Computed values

compound; space group; case; theory; E_form [eV per atom]
Pb15GdPS15; I4mm; -; HSEsol; -0.65
Ir16Be8Si8H; Immm; spin-paired calculation; DFT-r2SCAN; -0.61
SrPt; Fm-3m; -; DFT-r2SCAN; -0.70
HfGeSi; Cmcm; -; DFT-r2SCAN; -0.51